- platinum dialuminide (PtAl2) in Fm-3m, N_i center, one host Pt atom pushed out of its lattice position: DFT-r2SCAN distance from the N defect atom to the nearest Pt site of the perfect lattice 0.94 Å